Simulation summary

| Compound | Space group | Method | Result |
|---|---|---|---|
| Y2MgSe4 | I-4 | hybrid DFT (HSE06) | calculated minimum direct band gap 3.480 eV; shear modulus (VRH average) 4.50 GPa; Hill-averaged Young's modulus 12.54 GPa; single-crystal elastic constant C11 20.52 GPa; single-crystal elastic constant C12 19.48 GPa; single-crystal elastic constant C13 16.98 GPa |
| HfSn3S3Se5 | P3m1 | hybrid DFT (HSE06) | calculated minimum direct band gap 1.691 eV; optical transition energy (median) 5.330 eV |